Simulation summary

Crystal  Symmetry  Theory  Calculated band gap [eV]
VNO2F6  #65  r²SCAN+rVV10  3.6